Simulation summary

CoPt7 [Fm-3m] (+1% (001) biaxial strain) was studied in PBEsol, where its ρ_calc equals 20.12 g/cm^3, its avg. NN distance rNN equals 2.739 Å, its minimum first-shell distance around Pt equals 2.739 Å, its longest center-to-vertex distance in the Pt coordination polyhedron equals 2.770 Å and its ε⊥ (normal to the (001) plane) equals -1.220 %. CdHgSTe [P3m1] (+1% (11-20) biaxial strain) was studied in PBEsol, where its E_strain equals 1.079 meV atom⁻¹ and its mean biaxial stress (tension positive) equals 0.672 GPa.